rhombohedral ScZrP<sub>2</sub> (R-3m), -2.4% strain applied along the [0001] axis | SG4 | calculated band gap 0.00 eV
orthorhombic Fe<sub>3</sub>PtPdNi<sub>7</sub> (Pmmm) | EAM (force field) | bulk modulus 162 GPa
orthorhombic Pd<sub>4</sub>Ag<sub>5</sub> (Immm), (100) biaxial strain, ε = +3% | r²SCAN | density of states within about 0.2 eV of the Fermi level 0.430 states/eV per atom | mean in-plane stress, positive in tension 5.817 GPa
tetragonal ordered Hf<sub>0.5</sub>Zr<sub>0.5</sub>Si (P4/mmm), +3% [100] uniaxial strain, lateral dimensions fixed | SevenNet-l3i5 (machine-learned potential) (remark: without LO-TO splitting) | highest zone-center phonon frequency 372 cm-1
SrCd2As2 (P-3m1), +0.8% uniaxial strain along [0001] | TPSS | calculated band gap 0.20 eV
orthorhombic C<sub>3</sub>Si (Pmma), +4.5% biaxial strain parallel to (001), zero out-of-plane strain | rSCAN | energy relative to the unstrained cell 60.44 meV/atom | mean in-plane stress, positive in tension 25.89 GPa
rhombohedral ordered In<sub>0.6</sub>Al<sub>0.4</sub>P (R3m), (11-20) biaxial strain, ε = -3% | LDA | mean electron effective mass 0.40 m_e
hexagonal MoS<sub>3</sub> (P6<sub>3</sub>) | mTASK | calculated smallest direct gap 1.014 eV
Rh8Cu (I4/mmm) | GFN1-xTB (tight binding) (remark: without LO-TO splitting) | highest zone-center phonon frequency 170 cm-1
zinc-blende CuCl (F-43m) | GW (G₀W₀@PBE) | calculated smallest direct gap 1.282 eV; vs lab value: band gap = 3.3 eV
tetragonal Ti<sub>4</sub>FeAu<sub>3</sub> (P4/mmm) | PBEsol | formation energy -0.40 eV/atom
orthorhombic ScHfNO<sub>2</sub> (I2<sub>1</sub>2<sub>1</sub>2<sub>1</sub>), (001) biaxial strain, ε = -1% | sX-LDA | calculated band gap 3.19 eV
rhombohedral CdMnTe<sub>2</sub> (R3m) | r²SCAN (remark: not the ground state) | lattice constant a 4.578 Å | lattice constant c 22.28 Å | density 5.205 g/cm³ | mean distance to the nearest neighbour 2.770 Å
Sr4AuZn3 (Pmm2), -3% biaxial strain in the (001) plane | HLE17 | density of states within about 0.2 eV of the Fermi level 0.757 states/eV per atom
Mn3Sn2 (Pnma), -1.5% biaxial strain in the (001) plane | HSE06 | calculated band gap 0.00 eV
tetragonal Fe<sub>6</sub>CoMn<sub>2</sub>Ni<sub>3</sub> (P4mm) | PET-OMat-S (machine-learned potential) | shear modulus (Hill average) 79.00 GPa | Young's modulus (Hill average) 203.0 GPa | elastic constant C11 312.7 GPa | elastic constant C12 42.96 GPa | elastic constant C13 117.9 GPa | elastic constant C33 232.4 GPa
tetragonal In (I4/mmm), +1% strain applied along the [001] axis | TM | reflectance at 589 nm 91.48 % | refractive index at 589 nm 0.921 | extinction coefficient at 589 nm 6.289 | refractive index at 193 nm 0.086 | extinction coefficient at 193 nm 1.803; vs lab value: unstrained In (I4/mmm): refractive index = 1.03 (at 633 nm)
orthorhombic ZrCoGe (Pnma), +1% strain applied along the [010] axis | HSE06 | calculated band gap 0.00 eV
trigonal ordered Cs<sub>0.5</sub>Li<sub>0.5</sub>In<sub>2</sub>Bi (P3m1) | PBEsol | density of states within about 0.2 eV of the Fermi level 0.375 states/eV per atom
trigonal Mn<sub>2</sub>GeBr<sub>6</sub> (P-31m), ordered, space group P-31m, 67% unlike pairs | revM06 | net magnetic moment 1.11 μB/atom
monoclinic ordered TiS<sub>1.25</sub>Te<sub>0.75</sub> (Pm) | rev-vdW-DF2 | volume 21.9 Å³/atom
trigonal ordered Mo<sub>0.25</sub>W<sub>0.75</sub>S<sub>1.75</sub>Se<sub>0.25</sub> (P3m1) | LDA | calculated smallest direct gap 1.124 eV
SrCoIn (Pnma), on the lattice of SrIrIn | PBEsol | elastic Debye temperature 209.8 K
trigonal IrRu<sub>4</sub>Ag (P3m1), at the lattice parameters of IrCo<sub>4</sub>Ag | HSE06 | calculated band gap 0.00 eV
rhombohedral Mg<sub>7</sub>S<sub>5</sub>SeTe (R3m) | r²SCAN | hole mass (harmonic mean over directions) 0.356 m_e
Rh2Ga2Sn (P-3m1) | PET-OMAD-S (machine-learned potential) | volume 16.7 Å³/atom
tetragonal RhCo<sub>2</sub>Ru<sub>2</sub>Al<sub>5</sub> (P4/mmm) | PBEsol | shear modulus (Hill average) 117.1 GPa | Young's modulus (Hill average) 295.4 GPa | elastic constant C11 327.6 GPa | elastic constant C12 147.6 GPa | elastic constant C13 138.8 GPa | elastic constant C33 348.9 GPa
orthorhombic ZrCoSi (Pnma), (100) biaxial strain, ε = -1.5% | PET-OMAD-S (machine-learned potential) | volume 14.1 Å³/atom
Hf2NbGa2 (P4/mbm) | r²SCAN | formation energy -0.49 eV/atom
NbS2 (R-3m), +4.5% uniaxial strain along [1-100], other dimensions held | HSE06+D3(BJ) | calculated band gap 0.00 eV; vs lab value: unstrained NbS2 (phase not stated): band gap = 0 eV (a metal, no gap)
tetragonal Y<sub>4</sub>BiS<sub>3</sub> (I4/mmm) | HSE06 | density of states within about 0.2 eV of the Fermi level 0.361 states/eV per atom | shear modulus (Hill average) 42.76 GPa | Young's modulus (Hill average) 109.5 GPa | elastic constant C11 194.4 GPa | elastic constant C12 26.13 GPa | elastic constant C13 23.14 GPa
monoclinic TaSn<sub>2</sub>PtS<sub>8</sub> (P2/m), (001) biaxial strain, ε = +1% | HSE06 (remark: doubtful: the average over energy may be far from the value at the Fermi level itself, and can even change the other way) | density of states within about 0.4 eV of the Fermi level 0.173 states/eV per atom